First-principles data

| compound | symmetry | case | theory | remark | result |
|---|---|---|---|---|---|
| ZrMo2O8 | P-3m1, trigonal | under uniaxial strain of +2% in the [1-100] direction | HSE06+BSE | - | E_b (lowest direct exciton) 1.232 eV; energy of the first bright exciton 3.670 eV; refractive index n at 589 nm with electron-hole interaction 2.108 |
| RuIr3Co4 | C2/m, monoclinic | ↑↑ spin arrangement | GGA-PBEsol | doubtful | net spin moment 0.7 Bohr magnetons per atom |